clean nickel (111) surface, ordered monolayer of the carboxylic acid C13H10O2 (R-COOH → RCOO* + ½ H2, R = biphenyl-4-yl), areal density 3.21 nm⁻², 1-molecule supercell / BEEF-vdW on rev-vdW-DF2 geometries (remark: this kind of calculation missed its lab check; such changes were mostly too negative) / work function change upon coating: -1.12 eV
clean ruthenium (10-10) surface, ordered monolayer of the amine C6H7N (R-NH2 → RNH2*, R = phenyl), areal density 3.49 nm⁻², 2-molecule supercell / rev-vdW-DF2 (remark: this kind of calculation missed its lab check; such changes were mostly too negative; a ring has leant over, and binds through its carbons) / work function change upon coating: -2.01 eV